Simulation summary

bare Ge(100) in the p(2×2) buckled-dimer reconstruction, surface Ge atom (bonded to 3 Ge, and to Si of the adsorbate; 0.3 Å below the adsorbate-free surface's top heavy atom; one of 3 alike) beside the adsorbed product of the step SiCl3* → SiCl2* + Cl* (earlier: Si2Cl6 dissociates at its bond to SiCl3; SiCl3 = trichlorosilyl), coverage 0.78 per nm²
functional: r2SCAN on r2SCAN+rVV10 geometries
remark: the product may have lower forms
ground-state QTAIM charge of Ge: -0.04 e
net Bader charge of the core-ionized germanium atom, core-hole charge included: -0.42 e
full span of initial-state Ge 3d5/2 XPS shifts within the set of like atoms (highest − lowest): 0.12 eV